Compound; Space group; System; Theory; Remark; Result
hafnon (HfSiO4); -; Mn interstitial; DD-RSH-CAM; "a lower state may be missing; this method missed its lab check"; "highest stable charge state 4 e; lowest stable charge state -3 e"
cubic Al8SbAs7; F-43m, #216; Si replacing As, an ordered alloy, on the 4b site with 4 Al neighbours at a mean 2.48 Å; HSE06; not checked against measurements; "highest stable charge state 0.00 e; lowest stable charge state -1 e"
orthorhombic ZnMgO2; Pmc2_1, #26; Mo replacing Mg, an ordered alloy; HSE06; a further charge may be stable; "highest stable charge state 4 e; lowest stable charge state 0.00 e"
cubic Al3InAs4; P-43m, #215; Cd replacing Al, an ordered alloy; r2SCAN with HSE06 band edges; this method missed its lab check; "highest stable charge state 0.00 e; lowest stable charge state -1 e"
rhombohedral Bi2Se3; -; Ta replacing Bi; r2SCAN+rVV10 with HSE06 band edges; "a further charge may be stable; this method missed its lab check"; "highest stable charge state 2 e; lowest stable charge state 0.00 e"
cubic Al4Sb3As; P-43m, #215; Te replacing Sb, an ordered alloy; r2SCAN+rVV10 with HSE06 band edges; this method missed its lab check; "highest stable charge state 1 e; lowest stable charge state 0.00 e"
tetragonal ZnMgSe2; P-4m2, #115; Rh replacing Mg, an ordered alloy; DD-RSH-CAM; a charge may not be stable; highest stable charge state 2 e
zircon-type ZrSiO4; -; Ga replacing Si; r2SCAN with HSE06 band edges; "a further charge may be stable; this method missed its lab check"; "highest stable charge state 0.00 e; lowest stable charge state -1 e"
orthorhombic ZrPbO3; Pbam, #55; Se replacing O, on the 4f site with 2 Zr neighbours at a mean 2.05 Å; r2SCAN with HSE06 band edges; "a lower state may be missing; a further charge may be stable"; highest stable charge state 6 e
rhombohedral TiZrPb2O6; R3m, #160; Ag replacing Pb, on the 3a site with 9 O neighbours at a mean 2.77 Å; DD-RSH-CAM; "a charge may not be stable; this method missed its lab check"; "highest stable charge state 1 e; lowest stable charge state -2 e"
2H-MoSe2; -; Rh replacing Mo; HSE06; a further charge may be stable; highest stable charge state 1 e
cubic AlIn3As4; P-43m, #215; Mn replacing Al, an ordered alloy; HSE06; "a further charge may be stable; this method missed its lab check"; "highest stable charge state 0.00 e; lowest stable charge state -1 e"